Within r²SCAN, substitutional Cu on the Si sublattice at the (211) twin boundary in C11b WSi2 (solute swapped for a Si atom 1.2 Å from the plane of the boundary, one per 0.85 nm² of boundary area) (remark: not checked against measurements) is found to have an E_seg vs. substitutional solute in bulk WSi2 (E_seg < 0: segregation favored) of -0.19 eV.

Ti in place of Si at the WSi2(110) (tetragonal) / TaN(0001) (WC-type, Ta-terminated) coincidence interface (solute coverage 1 atom per 0.71 nm², 4:9 coincidence cell, 0.2° rotation, TaN strained 3.1% and 2.3%) was studied in PBEsol (remark: not checked against measurements; an idealized interface, with no sites tried inside the TaN), where its minimum segregation energy over all sites, relative to a substitutional site in bulk WSi2 (negative if bound) equals -1.21 eV.